First-principles data

At the DD-RSH-CAM level, interstitial Ru (Ruᵢ) in tantalum(V) nitride (space group #63) (remark: a lower state may be missing; less sure for a partly filled d or f shell; this method missed its lab check) shows a transition level above valence band (+4/+2) of 0.52 eV, a transition level below conduction band (+4/+2) of 1.78 eV, a transition level above valence band (+2/+1) of 1.30 eV, a transition level below conduction band (+2/+1) of 1.00 eV, a transition level above valence band (+1/0) of 2.14 eV and a transition level below conduction band (+1/0) of 0.16 eV.